r²SCAN gives orthorhombic V2MoB4 in No. 71 an interband ε2 at 3 eV of 15 and an interband ε2 at 5 eV of 9.5.
r²SCAN predicts that tetragonal Sc2Mn3RhSi4 in No. 115 has an interband ε2 at 3 eV of 13 and an interband ε2 at 5 eV of 8.8.
r²SCAN predicts that MgInGa2 in Pmmn has an interband ε2 at 0.5 eV of 177, an interband ε2 at 0.75 eV of 104, an interband ε2 at 1 eV of 70, an interband ε2 at 1.25 eV of 50, an interband ε2 at 1.5 eV of 33 and an interband ε2 at 2 eV of 24.
r²SCAN predicts that orthorhombic NiCoPdS4 in No. 74 has an interband ε2 at 0.5 eV of 36, an interband ε2 at 0.75 eV of 26, an interband ε2 at 1 eV of 23, an interband ε2 at 1.25 eV of 23, an interband ε2 at 1.5 eV of 21 and an interband ε2 at 2 eV of 17.
r²SCAN gives hexagonal La3PdAl3Ge2 in No. 189 an interband ε2 at 3 eV of 16 and an interband ε2 at 5 eV of 8.3.
r²SCAN gives monoclinic Ga3Sn4 in No. 12 an interband ε2 at 0.5 eV of 91, an interband ε2 at 0.75 eV of 46, an interband ε2 at 1 eV of 62, an interband ε2 at 1.25 eV of 65, an interband ε2 at 1.5 eV of 37 and an interband ε2 at 2 eV of 14.
r²SCAN gives orthorhombic BaYAg10 in No. 47 an interband ε2 at 0.5 eV of 83, an interband ε2 at 0.75 eV of 49, an interband ε2 at 1 eV of 25, an interband ε2 at 1.25 eV of 18, an interband ε2 at 1.5 eV of 13 and an interband ε2 at 2 eV of 7.0.
r2SCAN+rVV10 predicts that Sr4As2N in I4/mmm has an interband ε2 at 0.5 eV of 13, an interband ε2 at 0.75 eV of 6.5, an interband ε2 at 1 eV of 4.6, an interband ε2 at 1.25 eV of 2.8, an interband ε2 at 1.5 eV of 0.96 and an interband ε2 at 2 eV of 0.62.
r²SCAN predicts that orthorhombic Ca2Cu2Zn in No. 71 has an interband ε2 at 3 eV of 4.4 and an interband ε2 at 5 eV of 4.0.
r²SCAN predicts that monoclinic Ti2Ta2Mo in No. 12 has an interband ε2 at 3 eV of 18 and an interband ε2 at 5 eV of 14.
r²SCAN predicts that hexagonal Sc3CoRu2Ga3 in No. 189 has an interband ε2 at 0.5 eV of 99, an interband ε2 at 0.75 eV of 67, an interband ε2 at 1 eV of 44, an interband ε2 at 1.25 eV of 27, an interband ε2 at 1.5 eV of 25 and an interband ε2 at 2 eV of 17.
r²SCAN predicts that rhombohedral Sc4Pt3Zn in No. 166 has an interband ε2 at 0.5 eV of 82, an interband ε2 at 0.75 eV of 41, an interband ε2 at 1 eV of 20, an interband ε2 at 1.25 eV of 14, an interband ε2 at 1.5 eV of 9.5 and an interband ε2 at 2 eV of 6.4.
r²SCAN gives tetragonal La2MgNi in No. 123 an interband ε2 at 3 eV of 11 and an interband ε2 at 5 eV of 6.0.
r²SCAN predicts that trigonal Ti6CN in No. 163 has an interband ε2 at 3 eV of 12 and an interband ε2 at 5 eV of 7.9.
r²SCAN predicts that tetragonal Mo2Ni in No. 139 has an interband ε2 at 0.5 eV of 66, an interband ε2 at 0.75 eV of 57, an interband ε2 at 1 eV of 59, an interband ε2 at 1.25 eV of 55, an interband ε2 at 1.5 eV of 43 and an interband ε2 at 2 eV of 34.
r²SCAN predicts that orthorhombic Sr2Ir3As4 in No. 69 has an interband ε2 at 0.5 eV of 6.4, an interband ε2 at 0.75 eV of 3.0, an interband ε2 at 1 eV of 6.6, an interband ε2 at 1.25 eV of 8.3, an interband ε2 at 1.5 eV of 8.1 and an interband ε2 at 2 eV of 13.